Calculated properties

Calculations on BeGa2SiN4 in I-42m with OFR2 yield a theoretical lowest direct bandgap of 3.389 eV.